transition-state theory on r2SCAN+rVV10 gives the reaction Mo(PhEt)2 → C16H19Mo* + H* (by C-H scission; Mo(PhEt)2 = bis(ethylbenzene)molybdenum) at a full inhibitor layer of acetic acid (bound by AcOH → C2H3O* + O* + ½ H2; 3.9 per nm²), less one molecule per cell, on bare Mo(110) slab (10 Pa gas pressure, 1.54 nm² cell) (remark: not checked against measurements; an unconfirmed saddle; the adsorbed precursor is ionized, so this holds only at about one per cell; the inhibitors move aside, over an unknown barrier; with estimated vibrations) a k$_{B}$ T² d ln k/dT for the reaction from the adsorbed state at 250 °C of 0.15 eV, a log10 of the first-order pre-exponential factor for reaction of the adsorbed species in s⁻¹ at 250 °C of 12.5 and a lg(k/s⁻¹) for the reaction starting from the adsorbed state, 250 °C of 11.0.
r2SCAN gives an O atom (bonded to 3 In; 3.66 Å from the defect) at interstitial H (charge -1; as a hydroxyl; nearest metals Ga at 2.2 Å, Zn at 2.2 Å, Ga at 2.5 Å, Zn at 2.6 Å and In at 3.1 Å) in amorphous In-Ga-Zn oxide (In:Ga:Zn = 4:2:3) (remark: not checked against measurements; a learned potential made the glass; metals trap two of the electrons, and in HSE06 such forms are almost never as stable as charge +1; includes a lasting rearrangement of the glass; without the cell's charged background, about 0.2 eV higher per unit of positive charge; with the core hole its sign may differ) an O 1s BE shift (initial state only) vs. mean O BE of the defect-free film of -0.36 eV and an initial-state O 1s core-level binding energy shift relative to the same atom in the defect-free structure of 0.00 eV.
DD-RSH-CAM predicts that an O$_\text{Ge}$ center in germanium-I (remark: a further charge may be stable; this method missed its lab check) has a max. stable charge state q of 0.00 e.
PBE0-D3(BJ) on r2SCAN+rVV10 geometries gives the reaction Si-H + HCl → Si-Cl + H2 of one molecule with one Si-H bond in hydrogenated amorphous silicon carbonitride (a-SiCN:H, 39 at.% H, Si$_{36}$N$_{22}$C$_{28}$H$_{54}$ cell) (one representative site: d(Si–H) = 1.49 Å, attacked Si neighbors 1 H + 2 N + 1 C, leaving H neighbors 1 Si) (remark: not checked against measurements; the glass is a bond-switching model) a pre-reactive complex energy relative to the separated reactants (free molecule and empty glass) of -0.34 eV.
RPBE + defect scattering theory predicts that a Re$_\text{Al}$ center in copper dialuminide (I4/mcm, No. 140) (remark: not checked against measurements) has a Δρ$_{0}$,avg/c in the dilute limit of 18.1 μΩ cm per at.%.
HSE06 gives a Si dangling bond with three Si back-bonds in the near-interface region of Si(001) covered by SiO$_{2}$ (Si side of interface 2, d = 0.8 Å) (remark: one site in one model; this method failed its lab check) a 0/-1 CTL with respect to the VBM of Si of 0.82 eV, a separation of the Si conduction-band bottom from the 0/-1 charge-state transition level, E$_{CBM}$ − ε of 0.30 eV, an E$_{t}$ − E$_{v}$ (0/-1), a-SiO$_{2}$ of 4.68 eV and an E$_{CBM}$(a-SiO$_{2}$) − ε(0/-1) of 2.79 eV.
TASK on r2SCAN geometries gives SnO$_{2}$ (P42/mnm) with a substitutional niobium concentration of 1.7×10²¹ cm⁻³ (6.25% of the tin positions) (periodic charge-neutral doping, pristine r2SCAN lattice constants, SOC not included) (remark: not checked against measurements; dopant states pin the Fermi level, so the carrier count is an estimate) a mean energy of the minority-spin Nb d level in the conduction band (above the valence band edge) of 5.35 eV, a bottom of the minority-spin Nb d level in the conduction band (above the valence band edge) of 4.91 eV, a top of the minority-spin Nb d level in the conduction band (above the valence band edge) of 5.87 eV, a fractional occupation of the conduction-band Nb d level in the minority spin channel of 0.0 % and a share on Nb of the minority-spin Nb d level in the conduction band of 64 %.
LAK predicts that CrB-type yttrium monosilicide (crystal structure from r2SCAN, cell edges c, a, b in order of increasing length) has a ballistic conductance per unit area across the (001) plane of 0.689 ×10¹⁵ S/m², a ballistic conductance per unit area across the (100) plane of 0.189 ×10¹⁵ S/m², a ballistic conductance per unit area across the (010) plane of 0.280 ×10¹⁵ S/m², a ballistic conductance per unit area across the (110) plane of 0.208 ×10¹⁵ S/m², a ballistic conductance per unit area across the (101) plane of 0.530 ×10¹⁵ S/m² and a ballistic conductance per unit area across the (011) plane of 0.652 ×10¹⁵ S/m².